crystal & system & theory & remark & result \\
\hline
gaseous YH(NMe2)2 & name: bis(dimethylamido)hydridoyttrium & B2GP-PLYP-D3(BJ)//ωB97X-D3(BJ) & not checked against measurements & VIE 7.80 eV; first adiabatic ionization energy 7.23 eV; vertical electron affinity 0.17 eV; adiabatic electron affinity EA_ad 0.44 eV; anion vertical detachment energy 0.66 eV \\
gaseous Se(OiPr)2 & name: diisopropoxoselenium & PBE0-D3(BJ)//ωB97X-D3(BJ) & not checked against measurements & VIE 8.23 eV; first adiabatic ionization energy 7.70 eV; adiabatic electron affinity EA_ad 0.90 eV; anion vertical detachment energy 2.67 eV \\
gaseous Co(CO)(NO)(PMe3) & name: carbonyl(nitrosyl)(trimethylphosphine)cobalt & ωB97M-V//ωB97X-D3(BJ) & not checked against measurements; spin-contaminated & VIE 6.75 eV; first adiabatic ionization energy 6.32 eV; vertical electron affinity 0.33 eV; adiabatic electron affinity EA_ad 0.71 eV; anion vertical detachment energy 1.10 eV \\
gaseous SiCpF3 & name: (cyclopentadienyl)trifluorosilane & CCSD(T)//ωB97X-D3(BJ) & not checked against measurements & VIE 9.22 eV; first adiabatic ionization energy 8.83 eV \\
gaseous NbPhCl4 & name: tetrachloro(phenyl)niobium & PBE0-D3(BJ)//ωB97X-D3(BJ) & not checked against measurements & VIE 9.10 eV; first adiabatic ionization energy 8.54 eV; vertical electron affinity 2.47 eV; adiabatic electron affinity EA_ad 2.81 eV; anion vertical detachment energy 3.04 eV \\
gaseous LaCl2(OEt) & name: dichloro(ethoxo)lanthanum & PBE0-D3(BJ)//ωB97X-D3(BJ) & not checked against measurements & VIE 9.67 eV; first adiabatic ionization energy 9.03 eV; vertical electron affinity 0.98 eV; adiabatic electron affinity EA_ad 1.04 eV; anion vertical detachment energy 1.19 eV \\
gaseous WCp(CO) & name: carbonyl(cyclopentadienyl)tungsten & CCSD(T)//ωB97X-D3(BJ) & not checked against measurements; a ground state's spin is unsure & VIE 7.05 eV; first adiabatic ionization energy 6.48 eV; vertical electron affinity 0.84 eV \\
gaseous NbCl5(NHMe2) & name: pentachloro(dimethylamine)niobium & ωB97M-V//ωB97X-D3(BJ) & not checked against measurements & VIE 10.61 eV; adiabatic ionization energy (cation is a weakly bound complex of fragments) 8.86 eV; vertical electron affinity 2.73 eV; adiabatic electron affinity EA_ad 3.14 eV; anion vertical detachment energy 3.36 eV \\
gaseous Sc(allyl)3 & name: tris(allyl)scandium & PBE0-D3(BJ)//ωB97X-D3(BJ) & not checked against measurements & VIE 7.26 eV; first adiabatic ionization energy 7.04 eV; adiabatic electron affinity EA_ad 0.51 eV; anion vertical detachment energy 0.65 eV \\
gaseous Zr(OMe)4(PH3) & name: tetramethoxo(phosphine)zirconium & B2GP-PLYP-D3(BJ)//ωB97X-D3(BJ) & not checked against measurements & VIE 9.07 eV; adiabatic ionization energy (cation is a weakly bound complex of fragments) 7.55 eV \\
gaseous TaF5(OH2) & name: aquapentafluorotantalum & CCSD(T)//ωB97X-D3(BJ) & not checked against measurements & VIE 14.31 eV; AIE (cation rearranges) 11.95 eV; vertical electron affinity 0.27 eV; adiabatic electron affinity EA_ad 0.66 eV; anion vertical detachment energy 1.88 eV \\
gaseous Cu(NH2)2 & name: diamidocopper & r2SCAN-D4//ωB97X-D3(BJ) & not checked against measurements; the double hybrid and the other functionals disagree; this method's vertical and adiabatic electronic energies are in an impossible order, so at least one is poor & VIE 8.05 eV \\
gaseous NbF4(NHtBu) & name: (tert-butylamido)tetrafluoroniobium & r2SCAN-D4//ωB97X-D3(BJ) & not checked against measurements & VIE 9.73 eV; vertical electron affinity 0.84 eV; adiabatic electron affinity EA_ad 1.42 eV; anion vertical detachment energy 1.84 eV \\
gaseous Mo(CO)3(NH3) & name: amminetricarbonylmolybdenum & CCSD(T)//ωB97X-D3(BJ) & not checked against measurements & VIE 7.54 eV; first adiabatic ionization energy 7.27 eV; vertical electron affinity 0.69 eV; adiabatic electron affinity EA_ad 0.83 eV; anion vertical detachment energy 0.86 eV \\